First-principles data

## BaNiCr2O8 (R-3)
r2SCAN+U results
isochoric specific heat at 298 K: 0.510 J/(g K)

## Y2VO4(PO4) (I-4m2)
DFT-r2SCAN results
isochoric specific heat at 298 K: 0.539 J/(g K)

## CuHgSeCl (Pbam)
DFT-r2SCAN results
isochoric specific heat at 298 K: 0.253 J/(g K)

## SrZn2O3 (Immm)
DFT-r2SCAN results
isochoric specific heat at 298 K: 0.479 J/(g K)

## KYTe2 (R-3m)
r2SCAN+rVV10 results
isochoric specific heat at 298 K: 0.254 J/(g K)

## BaMg2O3 (Immm)
DFT-r2SCAN results
isochoric specific heat at 298 K: 0.512 J/(g K)

## C8H10N4NiO6S2 (P-1)
r2SCAN+rVV10 results
isochoric specific heat at 298 K: 0.898 J/(g K)

## Eu2BrClF2 (P4mm)
DFT-r2SCAN results
isochoric specific heat at 298 K: 0.309 J/(g K)